OH-terminated SiO$_2$(101) (α-cristobalite, single silanols, 4.9 OH nm⁻²), etch step (*O)SiF(CH3)2 + HCl(g) → *OH + SiClF(CH3)2(g) (HCl breaking the last Si-O back bond), simulation cell of 1.63 nm² by r2SCAN+rVV10 (remark: charges from the smooth valence density) → Bader charge of the reacting O atom at the transition state -1.52 e, Bader charge of the reacting Si atom at the transition state 2.89 e, Bader charge of the reacting Cl atom at the transition state -0.75 e, Bader charge of the reacting H atom at the transition state 0.69 e